Simulation summary

## Pd9AuSn2 (space group P4/mmm), neutral Sn vacancy, 24-atom cell
HSE12s results
density of states within about 0.4 eV of the Fermi level: 0.599 states/eV per atom

## Sr5Ca2 (space group C2/c)
SOGGA results
density of states within about 0.4 eV of the Fermi level: 1.555 states/eV per atom